Simulation summary

r²SCAN predicts that near-interface trivalent silicon (two Si back bonds, one O back bond), SiO₂ on Si(001) (1.2 Å into the Si from interface 1, total charge 0, reaction: Si• + NH3 → Si-NH2 + H) (remark: one path at one site in one model; the bonds that change differ from those named; the released atom ends up bonded, not free; only one step of a longer route, starting from an intermediate; the products have a lower arrangement; only H's modes are counted; not checked against measurements) has a ZPE(TS) − ZPE(initial state), H isotope of -0.239 eV, a ZPE correction to the forward barrier (D) of -0.169 eV, a zero-point energy correction to the reverse barrier for hydrogen of -0.070 eV, a ZPE(transition state) − ZPE(final state) for deuterium of -0.049 eV, a ΔE_ZPE (reaction, H) of -0.169 eV and a ΔE_ZPE (reaction, D) of -0.120 eV.